DFT results

compound  space group  system  method  remark  VBM depth below vacuum [eV]
CdHgTe2 (110) surface  I-42d, tetragonal  9.2 Å slab  BLYP  -  4.84
YInSe3 (010) surface  P21/m, monoclinic  14.5 Å slab  r2SCAN  -  5.66
CaHgSn (11-20) surface  P63mc, hexagonal  9.6 Å slab  HSE06  -  3.61
Hf2TiO6 (001) surface  P42/mnm, tetragonal  4.7 Å slab  PBEsol  -  4.24
Ga4BNP4 (010) surface  Cm, monoclinic  5.4 Å slab  PBEsol  -  5.42
Sr2PbO4-type manganese orthogermanate (010) surface  -  9.3 Å slab  r2SCAN  not the ground state  4.22
IrPS3Se  C2/m, monoclinic  sheet, 2 ML  HSE06+D3  -  6.40
disodium cyanamide (010) surface  C2/m, monoclinic  14.8 Å slab  r2SCAN+rVV10  -  4.53
MgCdS2 (100) surface  Pna21, orthorhombic  10.6 Å slab  r2SCAN  -  6.46
W3Mo2S6Se4  Cm  sheet, 2 layers  r2SCAN+rVV10  -  5.40
LiNbO3-type LiUO3 (11-20) surface  -  8.1 Å slab  r2SCAN  -  4.26
Li2Ba2ZrS5  C2/m  (010) surface, 6.0 Å film  PBEsol  -  4.46